DFT results

Calculations on Pr$_2$MoTe$_4$O$_{14}$ (P$\bar{1}$, #2) with r2SCAN meta-GGA yield a mean Bader charge (Pr) of 2.34 e, a mean Bader charge (Mo) of 2.70 e, a mean Bader charge (Te) of 2.41 e and a mean Bader charge (O) of -1.21 e. With r2SCAN+rVV10, we obtain for C$_{15}$H$_{18}$ClNO$_2$ (P$\bar{1}$, #2) a mean Bader charge (C) of 0.20 e, a mean Bader charge (H) of 0.06 e, a mean Bader charge (O) of -1.24 e, a mean Bader charge (N) of -1.34 e and a mean Bader charge (Cl) of -0.28 e. Calculations on Ag$_2$PbNpI$_8$ (P$\bar{1}$, #2) with r2SCAN+U yield a mean Bader charge (Ag) of 0.36 e, a mean Bader charge (Pb) of 1.03 e, a mean Bader charge (Np) of 1.93 e and a mean Bader charge (I) of -0.46 e. With r2SCAN+U, we obtain for manganese pyroantimonate (Fd$\bar{3}$m, #227) a mean Bader charge (Mn) of 1.56 e, a mean Bader charge (Sb) of 3.15 e and a mean Bader charge (O) of -1.35 e.